Relaxed structures from a DFT study of Hf on Al's site in Ga3AlP4 (P-43m)

They can include metastable forms and reference structures, such as a clean host or a free molecule. Learned potentials proposed many of the starting structures, and made any amorphous part.

A periodic cell (Al5Ga18HfP24, charge +1), relaxed in r2SCAN:
48
Lattice="-5.4595 -5.4595 5.4595 -5.4595 5.4595 5.4595 -5.4595 0 -10.9189" pbc="T T T"
P -6.813 1.357 -6.828
Hf -10.922 -5.436 -5.454
Ga -8.145 -2.687 -5.479
Al -5.45 0 -5.462
Ga -8.159 2.698 -5.434
P -6.807 -1.35 -4.088
P -9.55 1.356 -4.092
P -9.479 -4.011 -4.018
Ga -13.619 0.024 -2.757
Ga -2.77 -0.019 -2.768
Ga -10.937 -2.682 -2.69
Ga -8.184 -0.002 -2.728
Ga -10.888 2.7 -2.697
Ga -5.465 2.726 -2.729
P -6.815 -4.082 -1.354
P -4.101 -1.367 -1.369
P -12.279 1.355 -1.351
P -6.827 1.369 -1.373
P -9.547 4.093 -1.359
P -9.546 -1.346 -1.348
Ga -8.19 -2.729 -0.001
Al -10.912 0.003 0.018
Al -5.468 0.003 -0.021
Ga -8.19 2.719 -0.002
P -6.833 -1.346 1.345
P -4.101 1.356 1.348
P -9.564 -4.081 1.351
P -12.279 -1.366 1.367
P -9.553 1.368 1.37
P -6.835 4.094 1.357
Ga -5.442 -2.683 2.686
Ga -8.195 -0.002 2.725
Ga -10.916 2.726 2.725
Ga -5.494 2.699 2.692
Ga -13.611 -0.019 2.766
Ga -2.761 0.023 2.755
P -6.897 -4.014 4.016
P -4.043 4.028 4.035
P -9.574 -1.351 4.085
P -4.101 -1.361 4.101
P -6.83 1.356 4.088
Ga -8.221 2.697 5.431
Ga -8.233 -2.688 5.475
Al -10.93 -0.001 5.461
Al -5.46 0.01 5.458
P -6.82 -1.359 6.816
P -9.568 1.355 6.827
P -6.885 4.022 6.885

A periodic cell (Al5Ga18HfP24, charge -1, atomic moments summing to 1 μB), relaxed in r2SCAN with forces of up to 0.13 eV/Å left:
48
Lattice="-5.4595 -5.4595 5.4595 -5.4595 5.4595 5.4595 -5.4595 0 -10.9189" pbc="T T T"
P -6.893 -1.427 -9.484
P -6.81 1.351 -6.839
Ga -8.163 -2.705 -5.463
Al -5.448 0.002 -5.476
Ga -8.172 2.707 -5.472
Hf -10.931 -5.443 -5.446
P -6.803 -1.339 -4.096
P -9.556 1.367 -4.1
P -9.476 -4.03 -4.02
Ga -13.614 0.001 -2.758
Ga -2.764 -0.007 -2.772
Ga -10.913 -2.698 -2.71
Ga -5.461 -2.722 -2.728
Ga -8.191 0.008 -2.738
Ga -10.919 2.699 -2.703
P -4.095 -1.367 -1.371
P -6.825 1.369 -1.374
P -9.546 4.09 -1.363
P -6.812 -4.081 -1.341
P -9.554 -1.329 -1.343
P -12.284 1.341 -1.343
Ga -8.191 -2.712 -0.002
Al -10.921 0.002 0.03
Al -5.46 0.003 -0.027
Ga -8.191 2.725 -0.001
P -9.57 -4.081 1.338
P -6.826 -1.334 1.344
P -4.096 1.348 1.341
P -12.285 -1.372 1.37
P -9.557 1.37 1.375
P -6.835 4.088 1.359
Ga -10.92 -2.724 2.727
Ga -5.459 -2.701 2.706
Ga -8.188 0.008 2.734
Ga -5.456 2.708 2.706
Ga -13.612 -0.008 2.764
Ga -2.763 0.007 2.752
P -6.898 -4.033 4.014
P -4.109 -1.365 4.11
P -9.579 -1.337 4.091
P -6.822 1.367 4.096
Ga -8.215 -2.704 5.45
Al -10.935 0.001 5.473
Al -5.46 0.003 5.458
Ga -8.215 2.699 5.464
P -6.809 -1.369 6.802
P -9.57 1.344 6.837
P -9.5 -1.403 9.493

A periodic cell (Al5Ga18HfP24, charge -3), relaxed in r2SCAN:
48
Lattice="-5.4595 -5.4595 5.4595 -5.4595 5.4595 5.4595 -5.4595 0 -10.9189" pbc="T T T"
Hf -5.484 0.019 -10.871
P -6.904 -1.409 -9.458
P -9.568 -1.359 -6.791
P -6.805 1.358 -6.837
Ga -8.164 -2.713 -5.458
Al -10.911 0.007 -5.453
Al -5.446 0.014 -5.469
Ga -8.176 2.729 -5.483
P -12.246 -1.377 -4.123
P -6.801 -1.323 -4.093
P -9.55 1.381 -4.101
P -9.454 -4.054 -4.012
Ga -13.584 0.004 -2.764
Ga -2.768 -0.009 -2.782
Ga -10.892 -2.708 -2.717
Ga -5.457 -2.701 -2.722
Ga -8.186 0.024 -2.734
Ga -10.914 2.707 -2.697
P -4.091 -1.355 -1.359
P -14.956 -1.338 -1.412
P -6.816 1.38 -1.364
P -9.543 4.104 -1.352
P -6.794 -4.065 -1.322
P -9.549 -1.314 -1.336
P -12.27 1.337 -1.331
Ga -8.183 -2.692 0.005
Al -10.908 0.006 0.046
Al -5.459 0.009 -0.018
Ga -8.184 2.741 0.007
P -9.571 -4.067 1.337
P -4.092 1.356 1.347
P -12.273 -1.367 1.378
P -6.817 -1.324 1.358
P -9.55 1.385 1.385
P -6.823 4.097 1.364
Ga -10.907 -2.708 2.739
Ga -5.449 -2.71 2.726
Ga -8.175 0.025 2.745
Ga -5.431 2.732 2.728
Ga -13.585 -0.01 2.786
Ga -2.77 0.026 2.768
P -6.889 -4.059 4.014
P -9.567 -1.319 4.102
P -6.805 1.38 4.107
Ga -8.192 -2.712 5.445
Al -10.923 0.01 5.482
Ga -8.206 2.704 5.475
P -9.559 1.342 6.85

A periodic cell (Al5Ga18HfP24, charge -3, atomic moments summing to 1 μB), relaxed in r2SCAN with forces of up to 0.15 eV/Å left:
48
Lattice="-5.4595 -5.4595 5.4595 -5.4595 5.4595 5.4595 -5.4595 0 -10.9189" pbc="T T T"
P -6.791 1.346 -6.857
Al -5.45 0.003 -5.483
Ga -8.156 2.693 -5.481
Ga -8.183 -2.692 -5.448
P -9.513 -4.057 -4.07
P -6.797 -1.33 -4.095
P -9.553 1.364 -4.098
Ga -10.898 -2.697 -2.736
Ga -5.458 -2.716 -2.726
Ga -13.619 0.003 -2.74
Ga -8.195 0.009 -2.737
Ga -2.741 0.031 -2.745
Ga -10.92 2.694 -2.691
P -4.083 -1.37 -1.369
P -6.826 1.376 -1.371
P -9.547 4.094 -1.37
P -6.806 -4.07 -1.333
P -9.559 -1.332 -1.34
P -12.29 1.343 -1.318
Ga -8.191 -2.705 -0.002
Al -10.927 -0.006 0.034
Al -5.454 -0.001 -0.034
Ga -8.192 2.732 0
P -9.576 -4.071 1.334
P -6.821 -1.331 1.336
P -4.086 1.349 1.314
P -12.297 -1.375 1.369
P -9.56 1.377 1.372
P -6.835 4.092 1.369
P -1.46 -1.456 1.457
Ga -10.924 -2.719 2.725
Ga -5.469 -2.693 2.723
Ga -13.634 0.03 2.742
Ga -8.184 0.009 2.73
Ga -2.76 0.007 2.739
Ga -5.449 2.702 2.692
P -6.851 -4.052 4.052
P -9.585 -1.329 4.09
P -4.114 -1.339 4.114
P -6.822 1.363 4.091
Ga -8.191 -2.691 5.433
Al -10.933 0 5.482
Al -5.463 0.008 5.461
Ga -8.227 2.683 5.468
Hf -5.481 5.392 5.478
P -6.811 -1.343 6.807
P -9.585 1.339 6.851
P -9.484 -1.426 9.482

A periodic cell (Al5Ga18HfP24, charge -2, atomic moments summing to 0.5 μB), relaxed in r2SCAN:
48
Lattice="-5.4595 -5.4595 5.4595 -5.4595 5.4595 5.4595 -5.4595 0 -10.9189" pbc="T T T"
P -9.565 -1.346 -6.811
P -6.801 1.349 -6.847
Ga -8.166 -2.695 -5.465
Al -5.451 0.004 -5.481
Ga -8.173 2.704 -5.481
P -6.8 -1.335 -4.094
P -9.554 1.36 -4.101
P -9.473 -4.038 -4.026
Ga -2.761 -0.011 -2.77
Ga -10.909 -2.691 -2.719
Ga -5.463 -2.727 -2.729
Ga -13.619 0.001 -2.749
Ga -8.192 0.011 -2.736
Ga -10.92 2.696 -2.705
Ga -5.462 2.729 -2.728
P -4.095 -1.374 -1.37
P -6.825 1.369 -1.367
P -9.547 4.088 -1.363
P -6.809 -4.079 -1.335
P -9.553 -1.33 -1.339
P -12.284 1.338 -1.336
Ga -8.193 -2.719 0
Al -10.926 -0.003 0.03
Al -5.456 -0.001 -0.026
Hf -0.019 0.019 0.02
Ga -8.193 2.721 0
P -9.577 -4.081 1.339
P -6.828 -1.335 1.34
P -4.092 1.348 1.331
P -12.285 -1.381 1.369
P -1.432 -1.425 1.433
P -9.562 1.372 1.372
P -6.833 4.084 1.359
Ga -5.456 -2.693 2.71
Ga -8.187 0.011 2.732
Ga -2.758 0.011 2.743
Ga -5.449 2.708 2.709
Ga -13.611 -0.011 2.762
P -6.894 -4.039 4.014
P -9.584 -1.331 4.088
P -6.821 1.36 4.092
Ga -8.209 -2.693 5.445
Al -10.933 0.002 5.478
Al -5.461 0.002 5.458
Ga -8.213 2.692 5.467
P -6.813 -1.354 6.806
P -9.575 1.34 6.842
P -9.509 -1.39 9.504

A periodic cell (Al5Ga18HfP24, charge -2, atomic moments summing to 1.4 μB), relaxed in r2SCAN with forces of up to 0.15 eV/Å left:
48
Lattice="-5.4595 -5.4595 5.4595 -5.4595 5.4595 5.4595 -5.4595 0 -10.9189" pbc="T T T"
P -6.794 1.347 -6.849
Al -5.441 0.003 -5.475
Ga -8.154 2.691 -5.471
Ga -8.184 -2.7 -5.445
P -9.525 -4.051 -4.071
P -6.799 -1.33 -4.097
P -9.556 1.369 -4.096
Ga -10.901 -2.701 -2.729
Ga -5.454 -2.706 -2.727
Ga -13.619 0.007 -2.748
Ga -8.19 0.008 -2.735
Ga -2.74 0.037 -2.743
Ga -10.921 2.691 -2.685
P -4.081 -1.363 -1.371
P -6.823 1.378 -1.375
P -9.545 4.098 -1.372
P -6.81 -4.069 -1.343
P -9.559 -1.328 -1.345
P -12.295 1.344 -1.321
Ga -8.188 -2.693 -0.003
Al -10.924 -0.002 0.035
Al -5.457 0.001 -0.037
Ga -8.19 2.741 -0.002
P -9.566 -4.069 1.337
P -6.818 -1.327 1.339
P -4.087 1.348 1.322
P -12.298 -1.364 1.371
P -9.557 1.376 1.37
P -6.837 4.097 1.37
Ga -10.923 -2.708 2.722
Ga -5.473 -2.701 2.723
Ga -13.639 0.035 2.741
Ga -8.187 0.007 2.729
Ga -2.762 0.009 2.748
Ga -5.456 2.697 2.688
P -6.848 -4.049 4.061
P -4.114 -1.353 4.113
P -9.58 -1.331 4.091
P -6.825 1.368 4.093
Ga -8.194 -2.7 5.437
Al -10.94 0 5.473
Al -5.462 0.008 5.46
Ga -8.231 2.684 5.466
Hf -5.474 5.369 5.472
P -6.808 -1.355 6.805
P -9.587 1.341 6.848
P -6.925 3.992 6.923
P -9.47 -1.447 9.467

A periodic cell (Al5Ga18HfP24, atomic moments summing to 0.5 μB), relaxed in r2SCAN with forces of up to 0.13 eV/Å left:
48
Lattice="-5.4595 -5.4595 5.4595 -5.4595 5.4595 5.4595 -5.4595 0 -10.9189" pbc="T T T"
P -6.786 1.347 -6.846
Ga -8.149 -2.673 -5.473
Al -5.433 0.002 -5.473
Ga -8.157 2.679 -5.463
P -6.791 -1.337 -4.094
P -9.546 1.346 -4.096
P -9.483 -4.003 -4.038
Ga -2.746 -0.011 -2.753
Ga -10.92 -2.675 -2.707
Ga -8.181 -0.001 -2.73
Ga -10.906 2.682 -2.703
Ga -5.465 2.73 -2.734
P -6.82 -4.082 -1.364
P -4.086 -1.378 -1.371
P -6.823 1.372 -1.373
P -9.546 4.085 -1.374
P -9.547 -1.336 -1.343
P -12.29 1.347 -1.34
Ga -8.188 -2.726 -0.006
Al -10.922 0.001 0.02
Al -5.454 0 -0.034
Ga -8.188 2.725 -0.005
P -6.828 -1.337 1.329
P -4.086 1.349 1.324
P -9.556 -4.08 1.354
P -12.288 -1.378 1.357
P -9.554 1.372 1.362
P -6.829 4.085 1.362
Ga -5.453 -2.675 2.692
Ga -13.627 -0.012 2.74
Ga -8.194 0 2.718
Ga -2.734 0.016 2.726
Ga -10.912 2.73 2.723
Ga -5.47 2.683 2.69
P -6.886 -4.004 4.024
P -4.043 4.007 4.036
P -9.584 -1.336 4.081
P -4.087 -1.341 4.085
P -6.829 1.347 4.083
Hf -5.457 -5.445 5.455
Ga -8.224 -2.675 5.456
Al -10.94 0.002 5.463
Al -5.456 0.005 5.451
Ga -8.218 2.679 5.451
P -6.824 -1.341 6.816
P -9.585 1.346 6.835
P -6.872 4.005 6.872
Ga -8.178 0.013 8.177

A periodic cell (Al11Ga36HfP48, charge +1), relaxed in r2SCAN:
96
Lattice="5.4595 10.9189 5.4595 5.4595 5.4595 -10.9189 -5.4595 10.9189 -5.4595" pbc="T T T"
Ga 0.023 13.615 -13.609
P 1.367 15.019 -12.277
Ga 2.695 8.229 -10.896
Al 0.008 10.927 -10.917
Ga 2.736 13.649 -10.912
Al 0.001 16.381 -10.911
Ga 2.729 19.109 -10.912
P 4.091 9.57 -9.551
P 1.364 12.291 -9.557
P -1.368 15.019 -9.555
P 4.093 15.021 -9.553
P 1.363 17.747 -9.557
P 4.091 20.481 -9.552
Ga -0.005 8.2 -8.184
Ga 2.726 10.933 -8.184
Ga -2.689 10.952 -8.233
Ga 5.451 13.646 -8.193
Ga 0.007 13.658 -8.194
Ga 2.73 16.384 -8.19
Ga 5.453 19.108 -8.191
Ga 2.726 21.839 -8.187
Ga 2.685 5.493 -8.148
Ga 5.436 8.232 -8.15
P 4.094 6.831 -6.814
P 1.365 9.56 -6.828
P 6.829 9.571 -6.811
P -1.354 12.29 -6.826
P 4.094 12.29 -6.82
P 1.369 15.017 -6.83
P 6.814 15.018 -6.829
P 4.097 17.747 -6.824
P 1.363 20.476 -6.826
P 6.815 20.484 -6.835
P 4.091 23.195 -6.811
Ga 2.733 2.74 -5.463
Al 0.003 5.466 -5.451
Ga 2.725 8.199 -5.453
Al 0.009 10.921 -5.46
Al 5.445 10.919 -5.454
Ga 8.148 13.614 -5.483
Ga -2.689 13.692 -5.483
Ga 2.728 13.652 -5.459
Al 0.006 16.379 -5.474
Al 5.451 16.38 -5.46
Ga 2.73 19.111 -5.466
Ga -2.689 8.157 -5.437
P 1.363 6.832 -4.096
P -1.356 9.56 -4.092
P 4.09 9.557 -4.091
P 1.363 12.288 -4.098
P 6.808 12.278 -4.091
P -1.35 15.03 -4.091
P 4.094 15.017 -4.096
P 1.369 17.738 -4.111
P 6.811 17.753 -4.098
P 4.104 20.476 -4.111
P -4.031 12.363 -4.032
P 9.472 14.945 -4.015
Ga 0.024 2.77 -2.765
Ga -0.024 19.074 -2.77
Ga -2.723 5.464 -2.723
Ga 2.735 5.473 -2.734
Ga 0.008 8.19 -2.722
Ga 5.46 8.192 -2.732
Ga -2.69 10.907 -2.691
Ga 2.729 10.924 -2.73
Ga 0.006 13.649 -2.731
Ga 5.452 13.651 -2.729
Ga 2.732 16.38 -2.734
P 1.368 4.11 -1.37
P -1.361 6.829 -1.362
P 4.099 6.83 -1.366
P 1.367 9.562 -1.365
P -1.352 12.295 -1.352
P 4.094 12.287 -1.364
P 1.366 15.022 -1.37
P 6.808 15.015 -1.356
P -1.365 17.738 -1.365
P 4.108 17.735 -1.368
P 1.444 20.406 -1.447
Al 0.002 5.467 0.001
Ga 2.726 8.186 -0.008
Al 0.001 10.914 0.001
Al 5.459 10.92 -0.01
Ga 2.727 13.65 -0.007
Al 0 16.371 0
Hf 0.007 21.816 0.008
P 1.362 6.831 1.362
P 4.09 9.559 1.355
P 1.355 12.293 1.354
P 6.821 12.292 1.351
P 4.085 15.024 1.355
P 1.365 17.741 1.363
Ga 2.724 5.462 2.723
Ga 2.696 10.906 2.696
P 4.041 12.35 4.04

A periodic cell (Al11Ga36HfP48, charge -1, atomic moments summing to 1 μB), relaxed in r2SCAN:
96
Lattice="5.4595 10.9189 5.4595 5.4595 5.4595 -10.9189 -5.4595 10.9189 -5.4595" pbc="T T T"
P 1.364 15.01 -12.287
Ga 2.726 13.645 -10.921
Al -0.004 16.371 -10.927
Ga 2.729 19.112 -10.916
P 4.089 9.559 -9.553
P 1.362 12.28 -9.563
P -1.366 15.013 -9.558
P 4.097 15.01 -9.559
P 1.36 17.739 -9.562
P 4.096 20.48 -9.554
Ga 5.466 8.213 -8.161
Ga 2.728 10.918 -8.191
Ga -0.002 13.639 -8.195
Ga 5.461 13.644 -8.185
Ga 2.732 16.375 -8.194
Ga 5.459 19.106 -8.189
Ga 2.726 21.837 -8.181
Ga 5.444 24.539 -8.169
P 4.094 6.823 -6.824
P 1.364 9.554 -6.827
P 6.826 9.582 -6.803
P -1.362 12.283 -6.828
P 4.094 12.279 -6.82
P 1.365 15.007 -6.838
P 6.826 15.005 -6.824
P 4.102 17.734 -6.827
P 1.361 20.468 -6.823
P 6.807 20.492 -6.832
P 4.086 23.188 -6.799
Ga 2.726 8.178 -5.464
Al -0.006 10.911 -5.465
Ga 2.73 13.647 -5.462
Ga -2.698 13.674 -5.455
Al 0.018 16.376 -5.473
Al 5.47 16.372 -5.459
Ga 2.743 19.107 -5.465
Ga 8.162 19.13 -5.463
Al 5.458 21.831 -5.462
Ga 2.723 24.556 -5.451
Al 5.448 10.916 -5.443
Ga 8.175 13.619 -5.44
P 1.357 6.821 -4.101
P 4.083 9.547 -4.097
P -1.366 9.551 -4.097
P 1.36 12.281 -4.103
P 6.796 12.268 -4.082
P -1.341 15.042 -4.096
P 4.099 15.011 -4.098
P 1.379 17.728 -4.125
P 6.826 17.74 -4.096
P 4.123 20.464 -4.113
P -4.025 12.366 -4.029
P 9.501 14.952 -4.036
Ga 2.73 5.459 -2.734
Ga -0.001 8.185 -2.734
Ga 5.458 8.186 -2.732
Ga -2.712 10.921 -2.714
Ga 2.725 10.915 -2.73
Ga 5.455 13.646 -2.717
Ga 0.004 13.652 -2.733
Ga 2.738 16.378 -2.734
Ga 8.17 16.358 -2.708
Ga 0.02 19.078 -2.745
Ga 5.468 19.098 -2.735
Ga 2.754 21.816 -2.75
P 1.369 4.1 -1.372
P -1.362 6.823 -1.364
P 4.1 6.819 -1.367
P 1.362 9.551 -1.364
P -1.354 12.289 -1.356
P 4.092 12.274 -1.36
P 1.367 15.02 -1.366
P -1.364 17.741 -1.365
P 4.122 17.726 -1.373
P 1.426 20.41 -1.42
P 6.809 15.004 -1.339
Hf -0.004 0.019 -0.007
Al -0.001 5.449 -0.003
Ga 2.736 8.185 0.001
Al -0.002 10.916 -0.004
Al 5.461 10.912 0.008
Ga 2.731 13.647 -0.002
Al 0.004 16.385 0.001
Al 5.459 16.369 -0.002
Ga 2.751 19.08 -0.017
P 1.347 12.285 1.345
P 4.088 15.032 1.348
P 1.36 6.822 1.357
P 4.097 9.547 1.366
P 6.824 12.277 1.366
P 1.366 17.747 1.364
Ga 2.734 5.466 2.732
Ga 2.706 10.917 2.706
Ga 5.46 13.67 2.701
Ga 2.727 16.378 2.726
P 4.017 12.362 4.016

A periodic cell (Al11Ga36HfP48, atomic moments summing to 0.5 μB), relaxed in r2SCAN:
96
Lattice="5.4595 10.9189 5.4595 5.4595 5.4595 -10.9189 -5.4595 10.9189 -5.4595" pbc="T T T"
Ga 2.732 10.92 -13.644
Ga 0.007 13.637 -13.638
P 1.368 15.02 -12.287
P 4.094 23.203 -12.282
Al 0.006 10.931 -10.931
Ga 2.731 13.649 -10.919
Al -0.003 16.376 -10.923
Ga 2.731 19.108 -10.916
P 4.088 9.556 -9.557
P 1.363 12.289 -9.561
P -1.366 15.016 -9.558
P 4.096 15.016 -9.56
P 1.361 17.743 -9.561
P 6.803 17.75 -9.569
P 4.091 20.483 -9.556
Ga 0.008 8.189 -8.195
Ga 5.444 8.21 -8.163
Ga -2.683 10.911 -8.224
Ga 2.726 10.922 -8.193
Ga 5.453 13.645 -8.19
Ga 0.006 13.654 -8.194
Ga 2.732 16.38 -8.195
Ga 8.15 16.375 -8.218
Ga 5.452 19.109 -8.191
Ga 2.725 21.842 -8.187
P 9.473 17.814 -6.896
P 4.088 6.82 -6.824
P 1.366 9.555 -6.829
P 6.823 9.565 -6.816
P -1.347 12.287 -6.833
P 4.091 12.281 -6.823
P 1.369 15.02 -6.829
P 6.814 15.011 -6.827
P 4.098 17.739 -6.827
P 1.364 20.475 -6.824
P 6.808 20.49 -6.835
P 4.093 23.208 -6.821
Ga 2.727 2.726 -5.455
Al 0 5.45 -5.451
Ga -2.69 8.157 -5.464
Ga 2.725 8.185 -5.459
Al 0.006 10.916 -5.463
Al 5.443 10.91 -5.454
Ga 2.729 13.649 -5.46
Ga 8.153 13.615 -5.455
Ga -2.68 13.677 -5.464
Al 0.018 16.388 -5.463
Al 5.458 16.374 -5.457
Ga 2.741 19.112 -5.465
Ga 8.146 19.132 -5.452
P 1.363 6.82 -4.098
P 4.085 9.549 -4.094
P -1.355 9.556 -4.094
P 1.363 12.284 -4.099
P 6.79 12.268 -4.087
P -1.337 15.038 -4.091
P 4.093 15.014 -4.095
P 6.817 17.738 -4.092
P 1.375 17.752 -4.101
P 4.128 20.471 -4.124
P -4.01 12.365 -4.02
P 9.474 14.958 -4.04
Ga 0.014 2.746 -2.755
Ga 2.732 5.46 -2.73
Ga 0.006 8.186 -2.732
Ga 5.461 8.19 -2.732
Ga -2.687 10.919 -2.698
Ga 2.724 10.916 -2.729
Ga 5.444 13.643 -2.72
Ga 0.012 13.651 -2.727
Ga 2.738 16.383 -2.728
Ga 8.147 16.364 -2.692
Ga -0.007 19.094 -2.742
P 1.371 4.093 -1.366
P -1.359 6.828 -1.363
P 4.102 6.824 -1.366
P 1.363 9.553 -1.364
P 4.089 12.273 -1.358
P 1.371 15.023 -1.362
P 4.129 17.728 -1.371
P 1.451 20.412 -1.427
P -1.342 12.294 -1.35
P 6.795 14.995 -1.337
Hf 0.008 0.018 -0.002
Al 0.001 5.454 -0.002
Ga 2.732 8.186 -0.003
Al 0.002 10.915 0
Al 5.461 10.915 0.004
Ga 2.729 13.643 0
Al 0.003 16.381 0.002
P 1.359 6.826 1.359
P 4.09 9.557 1.364
P 6.828 12.276 1.365
P 4.088 15.02 1.361
P 1.37 17.748 1.363
Ga 2.729 5.463 2.727

A periodic cell (Al5Ga18HfP24, charge +1), relaxed in HSE06 with forces of up to 0.12 eV/Å left:
48
Lattice="-5.4595 -5.4595 5.4595 -5.4595 5.4595 5.4595 -5.4595 0 -10.9189" pbc="T T T"
P -6.811 1.357 -6.829
Ga -8.143 -2.683 -5.477
Al -5.449 0.004 -5.463
Ga -8.154 2.694 -5.431
P -6.803 -1.346 -4.091
P -9.551 1.354 -4.093
P -9.471 -4.007 -4.011
Ga -13.615 0.026 -2.761
Ga -2.773 -0.022 -2.775
Ga -10.934 -2.68 -2.687
Ga -8.184 -0.002 -2.728
Ga -10.886 2.694 -2.693
Ga -5.463 2.727 -2.728
P -6.813 -4.081 -1.352
P -4.104 -1.364 -1.37
P -6.826 1.368 -1.373
P -9.549 4.094 -1.356
P -9.548 -1.342 -1.345
P -12.28 1.355 -1.347
Ga -8.19 -2.727 -0.002
Al -10.912 0.005 0.019
Al -5.469 0.004 -0.021
Ga -8.19 2.718 -0.002
P -9.565 -4.08 1.35
P -6.832 -1.343 1.344
P -4.102 1.356 1.345
P -12.277 -1.364 1.367
P -9.553 1.367 1.369
P -6.832 4.093 1.353
Ga -5.445 -2.681 2.684
Ga -8.196 -0.002 2.725
Ga -10.917 2.726 2.724
Ga -5.494 2.696 2.69
Ga -13.606 -0.021 2.772
Ga -2.766 0.025 2.759
P -6.907 -4.008 4.008
P -4.028 4.016 4.024
P -4.103 -1.36 4.102
P -9.577 -1.346 4.089
P -6.827 1.354 4.09
Ga -8.226 2.693 5.426
Hf -5.465 -5.443 5.463
Ga -8.236 -2.683 5.474
Al -10.931 0.003 5.462
Al -5.46 0.008 5.458
P -6.818 -1.359 6.815
P -9.568 1.356 6.827
P -6.899 4.009 6.898

A periodic cell (Al5Ga18HfP24, net moment 1 μB), relaxed in HSE06 with forces of up to 0.14 eV/Å left:
48
Lattice="-5.4595 -5.4595 5.4595 -5.4595 5.4595 5.4595 -5.4595 0 -10.9189" pbc="T T T"
P -6.79 1.346 -6.849
Ga -8.144 -2.674 -5.466
Al -5.432 0.005 -5.479
Ga -8.153 2.677 -5.464
P -6.786 -1.33 -4.097
P -9.547 1.347 -4.096
P -9.473 -3.989 -4.027
Ga -2.747 -0.008 -2.755
Ga -10.914 -2.675 -2.701
Ga -8.18 0 -2.731
Ga -10.909 2.681 -2.7
P -6.821 -4.082 -1.36
P -4.088 -1.374 -1.372
P -6.818 1.372 -1.377
P -9.545 4.085 -1.373
P -9.549 -1.329 -1.339
P -12.289 1.346 -1.337
Ga -8.188 -2.72 -0.006
Al -10.923 0.003 0.025
Al -5.452 0.005 -0.035
Ga -8.187 2.723 -0.007
P -9.555 -4.084 1.348
P -6.824 -1.33 1.327
P -4.083 1.347 1.325
P -12.287 -1.376 1.36
P -9.556 1.373 1.364
P -6.829 4.085 1.36
Ga -10.919 -2.727 2.722
Ga -5.457 -2.675 2.688
Ga -13.626 -0.008 2.742
Ga -8.194 0 2.717
Ga -2.74 0.007 2.731
Ga -10.915 2.732 2.723
Ga -5.466 2.681 2.687
P -6.898 -3.99 4.012
P -4.026 3.989 4.02
P -9.589 -1.329 4.084
P -4.094 -1.349 4.093
P -6.827 1.346 4.083
Ga -8.229 -2.674 5.449
Hf -5.458 -5.453 5.455
Al -10.943 0.006 5.466
Al -5.458 0.004 5.454
Ga -8.222 2.677 5.45
P -6.822 -1.35 6.814
P -9.584 1.344 6.835
P -6.889 3.987 6.886
Ga -8.173 0.009 8.174

A periodic cell (Al5Ga18HfP24, charge -1, net moment 2 μB), relaxed in HSE06:
48
Lattice="-5.4595 -5.4595 5.4595 -5.4595 5.4595 5.4595 -5.4595 0 -10.9189" pbc="T T T"
P -6.81 1.348 -6.844
Ga -8.164 -2.702 -5.456
Al -5.448 0.003 -5.484
Ga -8.168 2.703 -5.476
P -6.796 -1.336 -4.098
P -9.556 1.367 -4.098
P -9.469 -4.017 -4.009
Ga -13.615 -0.005 -2.756
Ga -2.762 0.002 -2.772
Ga -10.908 -2.696 -2.708
Ga -5.46 -2.723 -2.726
Ga -8.191 0.006 -2.739
Ga -10.929 2.698 -2.704
P -4.092 -1.367 -1.374
P -6.822 1.368 -1.376
P -9.545 4.086 -1.366
P -6.808 -4.083 -1.336
P -9.555 -1.326 -1.337
P -12.285 1.341 -1.337
Ga -8.191 -2.714 -0.002
Al -10.926 0.003 0.033
Al -5.455 0.004 -0.03
Ga -8.191 2.723 -0.002
P -9.574 -4.084 1.333
P -6.823 -1.331 1.337
P -4.093 1.346 1.337
P -12.287 -1.371 1.375
P -1.442 -1.436 1.442
P -9.558 1.369 1.375
P -6.838 4.084 1.361
Ga -10.92 -2.724 2.725
Ga -5.465 -2.7 2.705
Ga -8.188 0.005 2.734
Ga -5.449 2.705 2.704
Ga -13.615 0.002 2.766
Ga -2.765 -0.003 2.751
P -6.91 -4.018 4.005
P -4.114 -1.364 4.114
P -9.586 -1.332 4.094
P -6.823 1.367 4.095
Ga -8.216 -2.699 5.446
Hf -5.466 -5.443 5.465
Al -10.936 0.002 5.482
Al -5.461 0.005 5.459
Ga -8.215 2.699 5.47
P -6.806 -1.366 6.802
P -9.571 1.345 6.839
P -9.484 -1.423 9.481

A periodic cell (Al5Ga18HfP24, charge -2, net moment 1 μB), relaxed in HSE06:
48
Lattice="-5.4595 -5.4595 5.4595 -5.4595 5.4595 5.4595 -5.4595 0 -10.9189" pbc="T T T"
P -6.808 1.348 -6.849
Ga -8.163 -2.696 -5.46
Al -5.455 0.005 -5.49
Ga -8.168 2.708 -5.48
P -6.795 -1.336 -4.095
P -9.554 1.364 -4.1
P -9.464 -4.024 -4.013
Ga -13.615 -0.01 -2.751
Ga -2.76 -0.001 -2.771
Ga -10.907 -2.691 -2.713
Ga -5.462 -2.732 -2.727
Ga -8.193 0.011 -2.74
Ga -10.925 2.702 -2.706
Ga -5.461 2.724 -2.731
P -4.096 -1.371 -1.376
P -6.822 1.366 -1.369
P -9.543 4.085 -1.362
P -6.804 -4.082 -1.328
P -9.552 -1.329 -1.335
P -12.283 1.34 -1.339
Ga -8.192 -2.724 0
Al -10.931 0 0.028
Al -5.45 0.002 -0.023
Ga -8.193 2.713 -0.001
P -9.582 -4.084 1.331
P -6.827 -1.334 1.337
P -4.091 1.347 1.336
P -12.284 -1.378 1.376
P -1.441 -1.43 1.439
P -9.563 1.367 1.373
P -6.838 4.081 1.358
Ga -5.461 -2.695 2.705
Ga -8.186 0.011 2.736
Ga -2.762 -0.005 2.746
Ga -5.447 2.712 2.707
Ga -13.614 0 2.763
P -6.909 -4.024 4.003
P -4.113 -1.353 4.113
P -9.589 -1.33 4.09
P -6.821 1.364 4.093
Ga -8.214 -2.691 5.444
Hf -5.474 -5.436 5.472
Al -10.93 0.003 5.488
Al -5.461 0.002 5.459
Ga -8.215 2.7 5.468
P -6.808 -1.358 6.803
P -9.568 1.341 6.841
P -9.493 -1.405 9.492
